Computed values

At the SevenNet-l3i5 (machine-learned potential) level, MgCu2ZnO4 (space group Pmm2) (Pmm2 order with 33% unlike pairs) shows a ΔE relative to the Pmm2 ordered structure (100% unlike pairs) of 30.16 meV atom⁻¹.